We ran r2SCAN+rVV10 on a free-standing (001) film of 6 cation layers cut from polar orthorhombic (Pca21) ZrO2 (polar axis c, 1×2 cell, with 2 × (OH⁻ added on the positive face and H⁺ added on the negative face), doped with 1 Ge for Zr per 53 Å² cell, dopants in the outermost cation layer at the polarization's negative face) (remark: this method missed its lab check) and found that its segregation energy from the film's middle (negative if favorable) is -1.313 eV per Ge.